a-InGaZnO4 at a low density of 4.75 g/cm³, O atom (bonded to 1 In, 1 Ga and 2 Zn; 3.12 Å from the defect) at an O vacancy (charge 0; the missing O was bonded to 3 In and 1 Ga; nearest metals In at 1.6 Å, In at 2.2 Å, In at 2.5 Å, Ga at 2.6 Å and Zn at 3.4 Å) by r2SCAN (remark: not checked against measurements; a learned potential made the glass; with the core hole its sign may differ) => initial-state O 1s binding-energy shift (relative to its element's mean in the defect-free film) 0.19 eV, initial-state O 1s binding-energy shift (relative to the same atom without the defect) -0.02 eV